Y₂CF₂, (11-20)-cut slab, with a thickness of about 7 Å, orientation given in the ordered crystal's own axes by hybrid DFT (HSE06) => computed minimum direct band gap 1.881 eV
InSbSnS (11-20) surface (R3m), 9.5 Å thick by hybrid DFT (HSE06) => electron affinity 3.77 eV
BaPdAuGe₂ (Cmme), potassium atom occupying a barium lattice site, 1 out of 6 by DFT (r2SCAN) => lattice parameter along the a axis 6.432 angstrom, lattice parameter b 6.474 angstrom, cell parameter along the c axis 10.41 angstrom, average distance from the dopant site to its 18 nearest neighbors 3.503 angstrom, lattice volume change on a per-atom basis -0.662 %
Au₂Al, (110)-cut slab, with a thickness of about 10 Å by hybrid DFT (HSE06) => computed band-gap energy 0.00 eV
Ba₂CaS₃ (Immm) by GW (G0W0@r²SCAN) => computed band-gap energy 3.69 eV
MgPb₅S₂Se₄ (P-1), antimony atom occupying a lead lattice site (next to 6 Se), 1 out of 20 by hybrid DFT (HSE06) => computed widest DOS gap near the Fermi level EF 1.127 eV, computed energy gap between occupied and unoccupied states 0.000 eV
TbPd₂Sn (Fm-3m) by hybrid DFT (HSE06) => computed band-gap energy 0.00 eV
Sr₁₀TeSSe₈ (Cmmm) by DFT (r2SCAN) => ΔH_mix relative to Sr₅SSe₄ (I4/mmm) and Sr₅TeSe₄ (I4/mmm) 4.692 meV per atom
Sn₂Ge₂STe₃ (Pm), neutral germanium antisite on the tin site (2-fold site), 32-atom supercell, referenced to the pure elements by rVV10 => E_f 0.55 eV
K3CrH6 (Fm-3m), neutral K vacancy (6-fold site), 40-atom cell by DFT (PBEsol) => total spin moment per cell 11 μB, maximum local spin moment 2.094 μB
Co₈Ni (I4/mmm), neutral interstitial hydrogen, supercell of 27 atoms, under nickel-rich conditions by DFT (PBEsol) => E_f -0.07 eV
Mo₄Co₃ (P6/mmm) by DFT (r2SCAN) => formation enthalpy 0.13 eV per atom
La₆AsP₂Te₃ (P-1), neutral phosphorus self-interstitial, 36-atom simulation cell by SCAN+rVV10 => electronic density of states near the Fermi level (within about 0.4 eV) 0.395 states/eV per atom
Mg₆AgGa (Fmmm) by DFT (PBEsol) => electronic density of states near the Fermi level (within about 0.4 eV) 0.375 states/eV per atom
AgGaP₂S₆ (C2), atomically thin sheet, 1L by DFT-LDA => ionization potential 5.86 eV
Be₂HgZnTeSe₃ (Cm) by DFT (r2SCAN) => volume per atom 22.9 Å3/atom